Calculated properties

With PBE+D3(BJ)+U, we obtain for Cu4O2SeS [P2] (-1.5% biaxial strain in the (001) plane) a N(E) within ~0.2 eV of E_F of 0.396 states/eV per atom.